Simulation summary

Calculations on a free-standing (011) film of 8 cation layers cut from non-polar orthorhombic (Pbcn) Hf0.5Zr0.5O2 (indexed on a 4.9 × 5.7 × 5.2 Å cell, Hf and Zr in alternate planes, with 3 H2O taken up on each face per 38 Å² cell) with r2SCAN+rVV10 (remark: not checked against measurements; sensitive to the arrangement of H) yield an effective coordination number (ECN) in cation layer 1, counting from the face with higher E_vac of 5.6, an effective coordination number (ECN) in cation layer 2, counting from the face with higher E_vac of 5.7, an effective coordination number (ECN) in cation layer 3, counting from the face with higher E_vac of 5.8, an effective coordination number (ECN) in cation layer 4, counting from the face with higher E_vac of 5.8, an effective coordination number (ECN) in cation layer 5, counting from the face with higher E_vac of 5.8 and an effective coordination number (ECN) in cation layer 6, counting from the face with higher E_vac of 5.8.
Calculations on an unsupported (010) thin film of β-phase (C2/m) Ga₂O₃ with a thickness of 10 cation layers (hkl for a 12.2 × 3.0 × 5.8 Å cell, 3 O_ads (peroxo) per 69 Å² cell per side) with r2SCAN+rVV10 (remark: not checked against measurements) yield an effective coordination number (ECoN) of cation layer 1, counted from the surface (average of the two surfaces) of 4.0, an effective coordination number (ECoN) of cation layer 2, counted from the surface (average of the two surfaces) of 4.7, an effective coordination number (ECoN) of cation layer 3, counted from the surface (average of the two surfaces) of 4.75, an effective coordination number (ECoN) of cation layer 4, counted from the surface (average of the two surfaces) of 4.9 and an effective coordination number (ECoN) of cation layer 5, counted from the surface (average of the two surfaces) of 4.9.